Computed values

With GGA-PBE, we obtain for Bi2LaNd (R-3m, rhombohedral) (+3% (0001) biaxial strain, out-of-plane dimension fixed) (remark: doubtful) a density of electronic states g(E) within roughly 0.2 eV on either side of the Fermi level of 0.780 states/eV per atom and a spin polarization around the Fermi energy of 59.39 %. With LDA, we obtain for PtSe2 (P-3m1, trigonal) (lattice fixed to that of PtS2) a density of electronic states g(E) within roughly 0.2 eV on either side of the Fermi level of 0.258 states/eV per atom. With BLYP, we obtain for SrSnBi2 (I4/mmm) (remark: doubtful: it relaxed to a cell whose proportions differ from the given one's by over 8%) a density of electronic states g(E) within roughly 0.2 eV on either side of the Fermi level of 0.434 states/eV per atom. With r²SCAN+rVV10, we obtain for ReSTe (R3m) a density of electronic states g(E) within roughly 0.2 eV on either side of the Fermi level of 0.784 states/eV per atom and a ⟨vF⟩ of 3.008 10⁵ m/s. Calculations on Mo2TaW3 (Amm2, orthorhombic) ([100]–[001] shear strain: +2.25%) with GGA-PBEsol yield a density of electronic states g(E) within roughly 0.2 eV on either side of the Fermi level of 0.442 states/eV per atom, an energy relative to the unstrained structure of 3.176 meV/atom and a shear stress of 2.877 GPa. Calculations on Ni3PtSi4 (Pm, monoclinic) (+3% [010] uniaxial strain) with GGA-PBE yield a density of electronic states g(E) within roughly 0.2 eV on either side of the Fermi level of 0.284 states/eV per atom, an energy relative to the unstrained structure of 4.442 meV/atom and a uniaxial stress σ (positive in tension) of 3.860 GPa. With PBE+D3(BJ), we obtain for Al4Se3Te3 (P2/m, monoclinic) ((001)-plane biaxial strain: -1%) a density of electronic states g(E) within roughly 0.2 eV on either side of the Fermi level of 0.180 states/eV per atom, an energy relative to the unstrained structure of 2.125 meV/atom and a mean biaxial stress (tension positive) of -1.347 GPa. With BLYP, we obtain for AsNb4P3 (C2, monoclinic) (remark: doubtful) a density of electronic states g(E) within roughly 0.2 eV on either side of the Fermi level of 0.142 states/eV per atom. Calculations on Fe5Mn3 (Cmm2, orthorhombic) with LDA (VWN) yield a density of electronic states g(E) within roughly 0.2 eV on either side of the Fermi level of 1.383 states/eV per atom, a spin polarization around the Fermi energy of 37.95 % and a maximum spin magnetic moment on a single atom of 2.134 μB. Calculations on body-centered cubic W with GGA-PBEsol yield a density of electronic states g(E) within roughly 0.2 eV on either side of the Fermi level of 0.460 states/eV per atom and a ⟨vF⟩ of 8.250 10⁵ m/s. With GGA-PBEsol, we obtain for PdAgCuIn (P3m1) a density of electronic states g(E) within roughly 0.2 eV on either side of the Fermi level of 0.374 states/eV per atom, a free-carrier plasma energy averaged over all directions of 6.612 eV, a bare in-plane plasma frequency ωp,ab of 6.613 eV, a Drude plasma frequency for light polarized along c of 6.609 eV, a product of resistivity and electron mean free path, averaged over directions of 10.25 10⁻¹⁶ Ω m² and a bulk resistivity × MFP, basal plane of 9.559 10⁻¹⁶ Ω m². With r²SCAN+SOC, we obtain for GePbSi (Cm, monoclinic) a density of electronic states g(E) within roughly 0.2 eV on either side of the Fermi level of 0.089 states/eV per atom.